DFT results

Task: estimate the DFT-PBE result for a neutral scandium vacancy in ScAgO2 [P6_3/mmc, #194] (32-atom supercell, elemental reference states).
Answer: formation enthalpy 12.20 eV

Q: What does DFT (r2SCAN) give for a neutral hydrogen interstitial in BeZnSe2 [R3m, #160] (28-atom supercell, elemental reference states)?
A: The formation enthalpy is 2.17 eV.

Q: What does DFT-PBE give for a neutral carbon vacancy (next to 1 Si and 3 Ti) in TiSiC2 [P3m1, #156] (36-atom supercell, elemental reference states) (remark: doubtful: it includes the strain energy of another functional's geometry)?
A: The formation enthalpy is 0.97 eV.

Task: estimate the PBE+D3(BJ) result for a neutral sulfur-on-selenium antisite defect in HfSSe [P2/m, #10] (24-atom supercell, elemental reference states).
Answer: formation enthalpy -0.55 eV

Task: estimate the DFT-PBEsol result for a neutral helium interstitial in 3C-silicon carbide (54-atom supercell, Si-rich conditions).
Answer: formation enthalpy 2.79 eV

Task: estimate the WC result for a neutral tin-on-magnesium antisite defect in a sheet of SnMgTiTe4 (28-atom supercell, elemental reference states) (remark: doubtful: it includes the strain energy of another functional's geometry).
Answer: formation enthalpy 0.57 eV

Q: What does DFT-PBEsol give for a neutral antimony-on-cobalt antisite defect in CoSbS (cobalt antimony sulfide) [P2_13, #198] (24-atom supercell, elemental reference states)?
A: The formation enthalpy is 3.42 eV.

Task: estimate the DFT-PBE result for a neutral Te vacancy in a sheet of HfSTe (under +2% of biaxial strain in its plane, 36-atom cell, from the pure elements).
Answer: formation enthalpy 2.20 eV